Computed values

- Pd4SrBa3Te4 (C2): PBEsol (remark: doubtful: the gap is so narrow that the bands may be inverted) electron effective mass 0.16 m_e
- MnGe4S5 (I4): PBEsol+U+SOC (remark: not the ground state; doubtful: the gap is so narrow that the bands may be inverted) electron effective mass 0.20 m_e
- γ-magnesium hydride (Pbcn), +0.8% [010] uniaxial strain: r2SCAN electron effective mass 0.53 m_e
- AuNa4I2Cl (P-1): PBEsol+D3 electron effective mass 0.34 m_e